First-principles data

Q: What does r2SCAN+U give for CoCrF6 (space group P-1)?
A: The elastic stiffness C24 is 30.1 GPa, the elastic stiffness C25 is 0.5 GPa, the elastic stiffness C26 is -5.0 GPa, the elastic stiffness C34 is -2.2 GPa, the elastic stiffness C35 is 1.6 GPa and the elastic stiffness C36 is -2.5 GPa.

Q: What does HSE06 give for cubic Rb3Bi (space group Fm-3m)?
A: The calculated band gap is 0.6 eV.

Task: estimate the r2SCAN result for double perovskite Sr2YBiO6.
Answer: volume 15 Å3/atom

Q: What does r2SCAN+U give for AgNi3(HPO4)2(PO4) (space group C2/c)?
A: The energy above the convex hull is 0.0 meV per atom and the mass per unit volume is 4.49 g cm⁻³.

Q: What does r2SCAN give for MgPd6Pt (space group Fm-3m)?
A: The imaginary dielectric function ε2 (interband only) at 3 eV is 9.2 and the imaginary dielectric function ε2 (interband only) at 5 eV is 5.1.

Task: estimate the r2SCAN+rVV10 result for C14H20Cl2N2Na2O7S2 (space group C2).
Answer: ⟨q_Bader⟩(Cl) -0.05 e

Q: What does r2SCAN give for V6NiIr5 (space group P2/m)?
A: The net magnetization is 0.0 μB per atom.

Task: estimate the r2SCAN result for HfRhGa2 (space group Cmcm).
Answer: L* (CIELAB colour) 74, CIELAB a* (+ red, − green) 6, b* coordinate in CIELAB colour space 1 and C* 6